| Crystal | Space group | Case | Functional | Remark | Result |
|---|---|---|---|---|---|
| (100) tetragonal UAsS surface | I4/mmm, #139 | 5.7 Å film | HSE06 hybrid DFT | - | density of states within about 0.2 eV of the Fermi level 0.191 states/eV per atom; spin polarisation near the Fermi level -7.64 %; largest spin moment on one atom 1.948 μB |
| tetragonal Ta$_2$Nb$_2$Mn | I4/mmm, #139 | - | r2SCAN+rVV10 | - | formation energy 0.0 eV/atom |
| HfTaFe4 | F-43m | neutral Hf vacancy, 24-atom cell | HSE06 hybrid DFT | doubtful | net spin moment of the cell 31.99 μB |
| tetragonal LiSbSe$_2$ | I4$_1$/amd, #141 | - | DFT (PBEsol) | - | elastic constant C44 21.40 GPa; Poisson's ratio (Hill average) 0.243; longitudinal speed of sound in a polycrystal 4.158 km/s; transverse speed of sound in a polycrystal 2.422 km/s; elastic Debye temperature 283.8 K |
| orthorhombic Ag$_5$Al | Cmmm, #65 | - | DFT (PBEsol) | - | density of states within about 0.2 eV of the Fermi level 0.297 states/eV per atom |
| Mg$_2$CuAl | - | thin film exposing the (0001) face, about 13 Å thick (on the ordered crystal's own axes), with Zn for the outermost Mg | DFT (PBEsol) | - | mean distance to the nearest neighbour 2.584 Å; height between the outermost atoms 10.62 Å; distance from a replaced site to the nearest atom of the rest of the film 2.557 Å |
| monoclinic Ta$_2$InSe$_2$S$_2$ | Cm, #8 | neutral Se-on-In antisite, 35-atom cell, from the pure elements | HSE06 hybrid DFT | doubtful: it includes the strain energy of another functional's geometry | formation energy 0.6 eV |
| (110) tetragonal HfTa$_3$WC$_5$ surface | I4mm, #107 | 4.5 Å film | HSE12s | doubtful: it includes the strain energy of another functional's geometry | surface energy 1.8 J/m2 |
| PtAu5Ag4 | P4/mmm | Cd substituting for Ag (site 1 of 2), 1 in 16 | r2SCAN+rVV10 | - | density of states within about 0.4 eV of the Fermi level 0.342 states/eV per atom |
| trigonal FrAg$_3$S$_2$ | P-3m1, #164 | neutral Ag self-interstitial, 36-atom cell | RS-DDH | - | calculated widest gap near the Fermi level 1.294 eV; calculated gap between filled and empty levels 0.795 eV; net spin moment of the cell 1 μB; largest spin moment on one atom 0.229 μB |
| rhombohedral TiW | R3, #146 | vanadium-for-Ti substitution (12-fold site), 1 in 16 | PET-OMat-S (machine-learned potential) | - | substitution energy 0.0 eV |
| tetragonal Nb$_3$WMo$_4$ | P4/mmm, #123 | - | DFT (PBEsol) | - | density of states within about 0.4 eV of the Fermi level 0.578 states/eV per atom; shear modulus (Hill average) 98.53 GPa; Young's modulus (Hill average) 261.0 GPa; elastic constant C11 434.3 GPa; elastic constant C12 161.1 GPa; elastic constant C13 153.4 GPa |